First-principles data

r2SCAN gives interstitial Cs in amorphous SiO2 (in charge state +1, mean value across supercells) (remark: a learned potential made the glass) a Bader charge on the cesium (Cs) atom before migration of 0.94 e, a net spin moment at the initial site of the migration path of 0 μB, a Cs nearest-neighbor distance before migration of 3.23 Å and an elastic strain energy of the glass network at the start of migration of 0.19 eV.